Simulation summary

| Compound | Symmetry | Method | Lowest ω_opt(Γ) (< 0 if imaginary) [cm⁻¹] |
|---|---|---|---|
| Bi1 Ge2 O6 Ta1 | Amm2 | MACE-MPA-0 (machine-learned potential) | 58.93 |